r2SCAN run on low-density a-InGaZnO₄ model with ρ = 5.53 g·cm⁻³, Ga atom (bonded to 4 O at 1.83 to 1.94 Å), defect-free, quenched sample 3 (remark: such values missed their lab check; a learned potential made the glass) finished: ⁷¹Ga quadrupole coupling C_Q (eQV_zz/h) = 22.7 MHz, asymmetry parameter η of the electric field gradient tensor = 0.61